Computed values

Within r²SCAN, the (223)[11̄0] symmetric tilt CSL boundary (Σ = 17) in diamond-lattice Ge (remark: not checked against measurements; a lower structure may exist; may depend on the cell's size) is found to have a grain-boundary energy, γGB of 0.426 J/m² and a GB excess volume per unit area of 0.24 Å.
Hf₀.₅Zr₀.₅O₂:(Ga,F) in the polar Pca2₁ phase, 3.12% cation-site Ga and 1.56% anion-site F (fully relaxed, one Zr₁₆Hf₁₅GaO₆₃F SQS, uniform shift-across (SA) switching path through Pbcm, O passing through the cation planes) was studied in r²SCAN+rVV10, where its mean distance moved by the anions relative to the cations equals 0.718 Å and its Z* of an anion averaged over its travel equals -2.00 e.
interstitial C at the asymmetric 61.9° grain boundary (1 -5 5)/(-7 -1 1) (Σ17) in fluorite CoSi2 (site ranked 14 of 107 from the most stable by a learned potential, 0.99 solute atoms per nm²) was studied in RPBE (remark: not checked against measurements), where its impurity segregation energy measured from its most stable position in bulk CoSi₂ (negative if trapped) equals -0.31 eV.
Within transition-state theory on optB88-vdW//r²SCAN+rVV10, (2,4-dimethylpentadienyl)(ethylcyclopentadienyl)ruthenium adsorbed on a full inhibitor layer of bis(dimethylamino)dimethylsilane (bound by SiMe2(NMe2)2 → SiC6H17N2* + ½ H2; 1.9 per nm²) on bare ruthenium(0001) (in-plane cell area 1.57 nm², pressure of the gas 10 Pa) (remark: not checked against measurements; with estimated vibrations) is found to have a log10 of the equilibrium fractional coverage by the intact molecule at 250 °C, ignoring reactions of -6.7.
An In atom (bonded to 6 O at 2.08 to 2.36 Å) in amorphous In-Ga-Zn oxide (In:Ga:Zn = 3:1:2) (defect-free, quenched sample 6) was studied in HSE06 on r²SCAN geometries (remark: such values missed their lab check, which had only other elements; a learned potential made the glass), where its ¹¹⁵In quadrupolar coupling constant C_Q equals 214 MHz.
Ni adatom on free-standing h-BN monolayer containing a four-atom nanopore (one N and its three nearest neighbours) with one H attached to each of its 6 rim atoms was studied in HSE06+rVV10 on r²SCAN+rVV10 geometries (remark: the same calculation in r2SCAN+rVV10 missed its lab check), where its energy at the penetration transition state, referenced to the free atom equals 0.33 eV and its energy at the top of the pass-through path measured from the adatom state on the pristine monolayer equals 0.56 eV.
Within r²SCAN, fluorite-type PtAl₂ (Fm3̄m) (remark: not checked against measurements) is found to have a ρλ at constant λ of 8.18 ×10⁻¹⁶ Ω m².
L1₂-ordered Pt₃Ag (monocrystalline with (110) top facet, current flow in the plane of that facet and normal to [001], zero surface specularity) was studied in r²SCAN + a Boltzmann size-effect model (remark: not checked against measurements; its bulk resistivity comes from a calculation that missed its lab check), where its film resistivity ρ at t = 5 nm, T = 295 K equals 15.3 μΩ cm, its film resistivity ρ at t = 10 nm, T = 295 K equals 12.5 μΩ cm and its film resistivity ρ at t = 20 nm, T = 295 K equals 10.8 μΩ cm.
A Cl atom (in BCl2; bonded to B) of reacted BCl3 (split into BCl2 (on N and Si) and Cl (on Si)) on clean β-Si₃N₄(0001) slab (adsorption density 0.67 nm⁻²) was studied in r²SCAN ΔSCF on r²SCAN+rVV10 geometries (remark: its lab check passed, but had no case like this; the surface is metastable, as it has a lower form; other products may be lower), where its Cl 2p3/2 BE (vs. E_vac of the adsorbate-free surface, one-point calibration to experiment) equals 206.31 eV.
Within HSE06-D3(BJ)//r²SCAN+rVV10, the reaction Si* + Hhfac(g) → Si(hfac)* + H* (on O) at a top Si atom (originally bonded to 4 O) on amorphous SiO2 with 1.4 free OH per nm² (1.45 nm² cell) (remark: not checked against measurements; a state may be metastable; one patch of a glass that a learned potential made; the site is in a strained three-membered ring; the surface is metastable, as it has a lower form) is found to have a reaction energy for uptake of the ligand of -1.41 eV.
A Ga atom (bonded to 4 O; 3.17 Å from the defect) at interstitial H (charge -1; as H on metal; nearest metals Ga at 1.5 Å, In at 3.0 Å, Ga at 3.2 Å, Ga at 3.4 Å and Ga at 3.5 Å) in low-density amorphous InGaZnO₄ (4.75 g/cm³) was studied in r²SCAN (remark: such values missed their lab check; a learned potential made the glass; usually not the lowest form at this charge), where its C_Q(⁷¹Ga) equals 23.6 MHz and its electric-field-gradient (EFG) asymmetry η equals 0.48.
Within optB88-vdW//rev-vdW-DF2, the reaction H2O* → OH* + H* on Ir(111) precovered with 9.7 O per nm² (1.03 nm² cell) (remark: the same calculation in rev-vdW-DF2 missed its lab check on clean surfaces' barriers; the layer rearranges into a higher form than its reference, and a lower one may exist; the search may have missed a lower arrangement of the layer) is found to have an intrinsic activation energy of the surface step, from the adsorbed reactant of 1.30 eV, an ETS − E(separately adsorbed products) of 0.29 eV, a transition-state energy relative to the gas-phase reactant of 0.98 eV and a transition-state energy relative to that on the clean surface, both referenced to the gas phase of 0.69 eV.